Computed values

Crystal & System & Functional & Remark & Vacuum work function [eV] \\
\hline
HfSe$_6$Sr & V$_{\mathrm{Se}}$ (q = 0) center (4-fold site) in a sheet, calculated in a cell of 32 atoms & DFT-PBE & doubtful & 4.78 \\